First-principles data

[DFT (PBEsol)] Sc4Ir3 in R-3m: elastic stiffness coefficient c33 = 192.9 GPa, elastic stiffness coefficient c44 = 62.82 GPa, Poisson's ratio νH in the Hill approximation = 0.327, polycrystalline longitudinal sound velocity = 4.636 km/s, transverse elastic wave velocity in the polycrystal = 2.351 km/s, Debye temperature derived from elastic moduli = 298.4 K
[rVV10] Pt5S4Se6 in P3m1: elastic stiffness coefficient c33 = 37.86 GPa, elastic stiffness coefficient c44 = 27.87 GPa, Poisson's ratio νH in the Hill approximation = 0.245
[DFT (PBEsol)] tetragonal Cs2GeCl4Br2 in I4/mmm: elastic stiffness coefficient c33 = 16.02 GPa, elastic stiffness coefficient c44 = 8.01 GPa, Poisson's ratio νH in the Hill approximation = 0.268, polycrystalline longitudinal sound velocity = 2.318 km/s, transverse elastic wave velocity in the polycrystal = 1.304 km/s, Debye temperature derived from elastic moduli = 138.1 K
[DFT (PBEsol)] hexagonal TaW2 in P6_3/mmc: elastic stiffness coefficient c33 = 367.8 GPa, elastic stiffness coefficient c44 = 65.98 GPa, Poisson's ratio νH in the Hill approximation = 0.360, polycrystalline longitudinal sound velocity = 4.620 km/s, transverse elastic wave velocity in the polycrystal = 2.162 km/s, Debye temperature derived from elastic moduli = 281.4 K
[DFT (PBEsol)] SrMg6Al2 in P4/mmm: elastic stiffness coefficient c33 = 49.71 GPa, elastic stiffness coefficient c44 = 30.82 GPa, Poisson's ratio νH in the Hill approximation = 0.271, polycrystalline longitudinal sound velocity = 5.560 km/s, transverse elastic wave velocity in the polycrystal = 3.114 km/s, Debye temperature derived from elastic moduli = 357.8 K
[DFT (PBEsol)] tetragonal MoIr8 in I4/mmm: elastic stiffness coefficient c33 = 619.1 GPa, elastic stiffness coefficient c44 = 284.1 GPa, Poisson's ratio νH in the Hill approximation = 0.239, polycrystalline longitudinal sound velocity = 5.700 km/s, transverse elastic wave velocity in the polycrystal = 3.337 km/s, Debye temperature derived from elastic moduli = 455.6 K
[DFT (PBEsol)] hexagonal VW3B8 in P6/mmm: elastic stiffness coefficient c33 = 427.5 GPa, elastic stiffness coefficient c44 = 162.9 GPa, highest Gamma-point phonon wavenumber of the calculated cell = 886.4 1/cm, mixing enthalpy with respect to P6/mmm VB2 and P6/mmm WB2 = -1.394 meV per atom, Poisson's ratio νH in the Hill approximation = 0.283, polycrystalline longitudinal sound velocity = 7.017 km/s
[hybrid DFT (HSE06)] tetragonal CoNi2Sb in P4/mmm: elastic stiffness coefficient c33 = 311.7 GPa, elastic stiffness coefficient c44 = 97.88 GPa, Poisson's ratio νH in the Hill approximation = 0.309
[rVV10] tetragonal Li2HOCl in P4mm: elastic stiffness coefficient c33 = 23.62 GPa, elastic stiffness coefficient c44 = 17.00 GPa, Poisson's ratio νH in the Hill approximation = 0.292
[DFT (PBEsol)] tetragonal WRu3 in I4/mmm: elastic stiffness coefficient c33 = 498.1 GPa, elastic stiffness coefficient c44 = 239.5 GPa, Poisson's ratio νH in the Hill approximation = 0.272, polycrystalline longitudinal sound velocity = 6.332 km/s, transverse elastic wave velocity in the polycrystal = 3.544 km/s, Debye temperature derived from elastic moduli = 488.2 K
[DFT (PBEsol)] hexagonal Ti4InGeN2 in P-6m2: elastic stiffness coefficient c33 = 277.6 GPa, elastic stiffness coefficient c44 = 116.2 GPa, Poisson's ratio νH in the Hill approximation = 0.268, polycrystalline longitudinal sound velocity = 6.715 km/s, transverse elastic wave velocity in the polycrystal = 3.781 km/s, Debye temperature derived from elastic moduli = 529.4 K
[DFT (PBEsol)] trigonal ordered Ga0.75Al0.25P0.25Sb0.75 in P3m1: elastic stiffness coefficient c33 = 125.2 GPa, elastic stiffness coefficient c44 = 26.86 GPa, Poisson's ratio νH in the Hill approximation = 0.262, calculated Vickers hardness (empirical relation) = 4.998 GPa, polycrystalline longitudinal sound velocity = 4.535 km/s, transverse elastic wave velocity in the polycrystal = 2.576 km/s
[DFT (r2SCAN)] MgHgZn2Se4 in I-4: elastic stiffness coefficient c33 = 71.41 GPa, elastic stiffness coefficient c44 = 30.43 GPa, Poisson's ratio νH in the Hill approximation = 0.332, polycrystalline longitudinal sound velocity = 3.929 km/s, transverse elastic wave velocity in the polycrystal = 1.970 km/s, Debye temperature derived from elastic moduli = 224.5 K
[DFT (PBEsol)] rhombohedral Mg2Hf2Pt3 in R-3m: elastic stiffness coefficient c33 = 144.6 GPa, elastic stiffness coefficient c44 = 47.77 GPa, Poisson's ratio νH in the Hill approximation = 0.335, polycrystalline longitudinal sound velocity = 3.839 km/s, transverse elastic wave velocity in the polycrystal = 1.914 km/s, Debye temperature derived from elastic moduli = 241.0 K
[DFT (PBEsol)] hexagonal La3IrNi2Sn3 in P-62m: elastic stiffness coefficient c33 = 169.5 GPa, elastic stiffness coefficient c44 = 58.86 GPa, Poisson's ratio νH in the Hill approximation = 0.287, polycrystalline longitudinal sound velocity = 4.243 km/s, transverse elastic wave velocity in the polycrystal = 2.317 km/s, Debye temperature derived from elastic moduli = 275.4 K
[DFT (r2SCAN)] hexagonal Ti6CuAl2 in P-62m: elastic stiffness coefficient c33 = 207.3 GPa, elastic stiffness coefficient c44 = 79.48 GPa, Poisson's ratio νH in the Hill approximation = 0.265, polycrystalline longitudinal sound velocity = 6.977 km/s, transverse elastic wave velocity in the polycrystal = 3.944 km/s, Debye temperature derived from elastic moduli = 514.7 K
[DFT (PBEsol)] hexagonal La3CoAl3Sn2 in P-62m: elastic stiffness coefficient c33 = 131.6 GPa, elastic stiffness coefficient c44 = 69.46 GPa, Poisson's ratio νH in the Hill approximation = 0.245, polycrystalline longitudinal sound velocity = 4.580 km/s, transverse elastic wave velocity in the polycrystal = 2.660 km/s, Debye temperature derived from elastic moduli = 307.0 K
[DFT (PBEsol)] hexagonal Mg2RuIn in P6_3/mmc: elastic stiffness coefficient c33 = 140.5 GPa, elastic stiffness coefficient c44 = 27.98 GPa, Poisson's ratio νH in the Hill approximation = 0.338, polycrystalline longitudinal sound velocity = 4.702 km/s, transverse elastic wave velocity in the polycrystal = 2.325 km/s, Debye temperature derived from elastic moduli = 290.8 K
[DFT (r2SCAN)] MoO3 in P4/nmm (remark: doubtful: two programs disagree under PBEsol): elastic stiffness coefficient c33 = 95.70 GPa, Poisson's ratio νH in the Hill approximation = 0.227, polycrystalline longitudinal sound velocity = 7.137 km/s
[DFT (PBEsol)] tetragonal TiTa2NbC4 in P4mm: elastic stiffness coefficient c33 = 694.3 GPa, elastic stiffness coefficient c44 = 180.7 GPa, Poisson's ratio νH in the Hill approximation = 0.217, polycrystalline longitudinal sound velocity = 7.602 km/s, transverse elastic wave velocity in the polycrystal = 4.572 km/s, Debye temperature derived from elastic moduli = 682.4 K
[hybrid DFT (HSE06)] Ti6AlAs2 in P-62m: elastic stiffness coefficient c33 = 173.6 GPa, elastic stiffness coefficient c44 = 92.48 GPa, Poisson's ratio νH in the Hill approximation = 0.263
[DFT (PBEsol)] Sc4As3Te in P63/mmc: elastic stiffness coefficient c33 = 136.4 GPa, elastic stiffness coefficient c44 = 73.13 GPa, Poisson's ratio νH in the Hill approximation = 0.238
[DFT (PBEsol)] La2IrRhB2N2 in P-4m2: elastic stiffness coefficient c33 = 328.5 GPa, elastic stiffness coefficient c44 = 70.46 GPa, Poisson's ratio νH in the Hill approximation = 0.320, polycrystalline longitudinal sound velocity = 5.601 km/s, transverse elastic wave velocity in the polycrystal = 2.881 km/s, Debye temperature derived from elastic moduli = 400.3 K
[DFT (r2SCAN)] tetragonal MgHgGePbP4 in I-4: elastic stiffness coefficient c33 = 82.83 GPa, elastic stiffness coefficient c44 = 42.28 GPa, mixing enthalpy with respect to I-4 Hg2GePbP4 and I-4 Mg2GePbP4 = 0.815 meV per atom, Poisson's ratio νH in the Hill approximation = 0.291, polycrystalline longitudinal sound velocity = 4.427 km/s, transverse elastic wave velocity in the polycrystal = 2.403 km/s
[GAM] hexagonal Mo2Ga2C in P6_3/mmc: elastic stiffness coefficient c33 = 363.6 GPa, elastic stiffness coefficient c44 = 45.41 GPa, Poisson's ratio νH in the Hill approximation = 0.290
[DFT (PBEsol)] tetragonal Ru3PtGeSi3 in P4mm: elastic stiffness coefficient c33 = 342.1 GPa, elastic stiffness coefficient c44 = 83.00 GPa, Poisson's ratio νH in the Hill approximation = 0.344, polycrystalline longitudinal sound velocity = 5.899 km/s, transverse elastic wave velocity in the polycrystal = 2.879 km/s, Debye temperature derived from elastic moduli = 408.8 K
[DFT (PBEsol)] tetragonal AgZnPO4 in I-4: elastic stiffness coefficient c33 = 89.79 GPa, elastic stiffness coefficient c44 = 22.55 GPa, Poisson's ratio νH in the Hill approximation = 0.396, polycrystalline longitudinal sound velocity = 4.811 km/s, transverse elastic wave velocity in the polycrystal = 1.995 km/s, Debye temperature derived from elastic moduli = 278.7 K
[DFT (PBEsol)] RuPb2 in I4/mcm: elastic stiffness coefficient c33 = 158.2 GPa, elastic stiffness coefficient c44 = 43.10 GPa, highest Gamma-point phonon wavenumber of the calculated cell = 180.2 1/cm, Poisson's ratio νH in the Hill approximation = 0.310, polycrystalline longitudinal sound velocity = 3.556 km/s, transverse elastic wave velocity in the polycrystal = 1.866 km/s
[DFT (r2SCAN)] tetragonal BaCa3Sb2O in I4mm: elastic stiffness coefficient c33 = 41.91 GPa, elastic stiffness coefficient c44 = 22.34 GPa, Poisson's ratio νH in the Hill approximation = 0.227, polycrystalline longitudinal sound velocity = 4.150 km/s, transverse elastic wave velocity in the polycrystal = 2.467 km/s, Debye temperature derived from elastic moduli = 266.0 K
[DFT (PBEsol)] tetragonal Ca2MgRh2 in P4/mbm: elastic stiffness coefficient c33 = 103.8 GPa, elastic stiffness coefficient c44 = 31.93 GPa, Poisson's ratio νH in the Hill approximation = 0.301, polycrystalline longitudinal sound velocity = 4.662 km/s, transverse elastic wave velocity in the polycrystal = 2.487 km/s, Debye temperature derived from elastic moduli = 301.1 K
[DFT (r2SCAN)] tetragonal Ti2NbSb in P4/mmm: elastic stiffness coefficient c33 = 282.5 GPa, elastic stiffness coefficient c44 = 73.84 GPa, Poisson's ratio νH in the Hill approximation = 0.274, polycrystalline longitudinal sound velocity = 5.746 km/s, transverse elastic wave velocity in the polycrystal = 3.205 km/s, Debye temperature derived from elastic moduli = 404.7 K
[DFT (PBEsol)] tetragonal Zr2InGa2 in P4/mbm: elastic stiffness coefficient c33 = 172.8 GPa, elastic stiffness coefficient c44 = 104.6 GPa, Poisson's ratio νH in the Hill approximation = 0.241